DFT results

Crystal  System  Functional  Remark  +2/0 trap level above the valence band edge of amorphous La2O3 [eV]
an O vacancy near the interface of amorphous La2O3 on amorphous SiO2  1.6 Å into the amorphous SiO2 from interface 1, at a site bonded to 2 Si  HISS  one site in one model; the defect moves or rebonds away from this site; not converged with the cell's size; the same calculation in HSE06 missed its lab check  3.03